* AuGaTe2 (P1): HISS (remark: doubtful: it relaxed to a cell whose proportions differ from the given one's by over 8%) reciprocal of the direction-averaged inverse hole effective mass 0.619 m₀
* HgZn2S3 (P6_3mc, no. 186): DFT-LDA reciprocal of the direction-averaged inverse hole effective mass 0.291 m₀
* Mg4S5O3 (R3): LMBJ (remark: doubtful) reciprocal of the direction-averaged inverse hole effective mass 2.337 m₀
* CuGa3P2S2 (P-4m2): r2SCAN meta-GGA reciprocal of the direction-averaged inverse hole effective mass 0.435 m₀
* CaAc2O4 (I4/mmm, no. 139): DFT (PBEsol) (remark: doubtful) reciprocal of the direction-averaged inverse hole effective mass 0.891 m₀
* CdPSeS2 (C2/m): r²SCAN+D4 reciprocal of the direction-averaged inverse hole effective mass 0.826 m₀
* MgZn4S4Te (P1): DFT (PBEsol) reciprocal of the direction-averaged inverse hole effective mass 0.406 m₀, Hill shear modulus 27.37 GPa, Hill-averaged Young's modulus 72.21 GPa, highest phonon frequency at q = 0 for the cell used in the calculation 353.2 cm⁻¹, formation energy referenced to the I-4 phases of Zn5S4Te and Mg5S4Te 9.416 meV/atom, isotropic Poisson ratio (VRH) 0.319
* KNa2Cu3P2 (R-3m, no. 166): r2SCAN meta-GGA reciprocal of the direction-averaged inverse hole effective mass 0.327 m₀
* SnHfO3 (R3m, no. 160): rev-vdW-DF2 reciprocal of the direction-averaged inverse hole effective mass 1.002 m₀
* Y2In2AlN5 (R-3m, no. 166): r²SCAN+rVV10 reciprocal of the direction-averaged inverse hole effective mass 0.631 m₀
* In3Al2As3P2 (R3m, no. 160): rev-vdW-DF2 reciprocal of the direction-averaged inverse hole effective mass 0.113 m₀
* BaCa2Sb2 (P-3m1, no. 164): HLE17 reciprocal of the direction-averaged inverse hole effective mass 0.739 m₀